First-principles data

1. m-ZrO<sub>2</sub>, Al<sub>Zr</sub>–F<sub>i</sub> center, charge -1, spin 1/2, about C1 symmetry, nucleus: Zr with 8 O at 2.05 to 2.36 Å, 2.23 Å from the atom with the most spin: HSE06 (remark: this charge is never the stable one; the isotropic part is numerically unsure by about 3 MHz; the isotropic part lacks core polarization) principal ⁹¹Zr hyperfine value (smallest in size) 12.8 MHz, principal ⁹¹Zr hyperfine value (middle in size) 13.3 MHz, principal ⁹¹Zr hyperfine value (largest in size) 14.3 MHz